First-principles data

| Crystal | Space group | Case | Method | Remark | Specific surface energy [J m-2] |
|---|---|---|---|---|---|
| CePdP (cerium palladium phosphide) | No. 194 | (11-20) face, 6.2 Å thick film | DFT (PBEsol) | - | 1.52 |
| Pt-Ag compound Pt6Ag5 | No. 12 | (1 0 0) face, 14.7 Å thick film | r2SCAN+SOC | doubtful: it includes the strain energy of another functional's geometry | 1.78 |
| IrPt8 | I4/mmm | (110) surface, 11.7 Å film | vdW-DF-cx | doubtful: it includes the strain energy of another functional's geometry | 2.38 |
| NbNiGe (niobium nickel germanide) | No. 62 | (1 0 0) face, 6.2 Å thick film | vdW-DF3-opt1 | doubtful: it includes the strain energy of another functional's geometry | 2.88 |
| Rh-Al compound Rh3Al4 | No. 166 | (0001) face, 13.4 Å thick film | SCAN+rVV10 | doubtful: it includes the strain energy of another functional's geometry | 1.84 |
| BaNiCu2 | R3m | (11-20) surface, 4.2 Å film | SevenNet-0 (machine-learned potential) | - | 0.83 |
| TiRu5Si4 (titanium ruthenium silicide) | No. 123 | (1 0 1) face, 8.6 Å thick film | DFT (r2SCAN) | - | 2.69 |
| Hf2TiN (hafnium titanium nitride) | No. 71 | (0 1 0) face, 6.1 Å thick film | MS0 | doubtful: it includes the strain energy of another functional's geometry | 1.98 |
| KMnTe2 | I-4m2 | (100) surface, 10.7 Å film | DFT (PBEsol) | - | 0.39 |
| InAl2NAs2 | No. 8 | (0 1 0) face, 3.7 Å thick film | DFT-LDA | doubtful: it includes the strain energy of another functional's geometry | 0.68 |
| Mg-Ga compound Mg3Ga | No. 187 | (11-20) face, 4.8 Å thick film | MACE-MPA-0 (machine-learned potential) | - | 0.71 |
| Sc-Ni compound ScNi | No. 221 | (1 1 0) face, 17.7 Å thick film | DFT (PBEsol) | - | 1.45 |
| Be2SeTe | No. 122 | (1 1 0) face, 5.7 Å thick film | SevenNet-l3i5 (machine-learned potential) | - | 0.36 |
| Zr-Au compound ZrAu2 | No. 139 | (1 0 0) face, 8.9 Å thick film | BEEF-vdW | doubtful: it includes the strain energy of another functional's geometry | 1.74 |
| Pt-Ni-Cu compound PtNi2Cu3 | No. 156 | (11-20) face, 6.5 Å thick film | MACE-MPA-0 (machine-learned potential) | - | 1.81 |
| Ti-W compound TiW4 | No. 87 | (1 1 0) face, 19.9 Å thick film | r2SCAN+rVV10 | - | 4.38 |